DFT results

* ZrCp(NMe2)3 adsorbed on bare Ti(0001), coverage 0.84 per nm², intact: r2SCAN+rVV10 (remark: partly dissociated, with a bond stretched by over 18%; may include a change of the slab's magnetic state; the slab's magnetism is unchecked; the slab's magnetism is probably much exaggerated; at best metastable, as a reacted form is lower in r2SCAN+rVV10) work function shift upon adsorption -1.48 eV, adsorbate spin magnetic moment from Hirshfeld partitioning (absolute value) 0.66 Bohr magnetons